DFT results

We ran PBE on tetragonal ordered Mn3Sn0.5Ge0.5C in P4/mmm (uniaxial strain ε = +2% along [001]) (remark: doubtful) and found that its uniaxial stress, positive in tension is 5.712 GPa.
When orthorhombic ordered W0.75Mo0.25O3 in Amm2 (+2.4% axial strain along [010] at fixed cross-section) is calculated with r²SCAN, the uniaxial stress, positive in tension is 8.005 GPa.